DFT results

monoclinic Sc4Hf2Ta4SnC8 in P2/m, #10, compare: mixture by DFT (PBEsol) → PBEsol equilibrium volume 13.87 A^3/atom, E_f (PBEsol) -0.775 eV atom⁻¹, maximum atomic moment m_max at the PBEsol level 0.00 μB